crystal & system & functional & remark & quadrupole coupling C_Q of ⁷¹Ga [MHz] \\
\hline
a-InGaZnO4 & Ga atom (bonded to 4 O; 2.98 Å from the defect) at an O vacancy holding one H (charge -1; as H on metal; the missing O was bonded to 1 In, 1 Ga and 1 Zn; nearest metals Zn at 2.0 Å, In at 2.1 Å, Ga at 2.2 Å, Ga at 2.6 Å and Ga at 2.9 Å) & HSE06 on r2SCAN geometries & such values missed their lab check; a learned potential made the glass; it may ionize in a larger cell; metals trap two of the electrons, and in HSE06 such forms are almost never as stable as charge +1 & 13.2 \\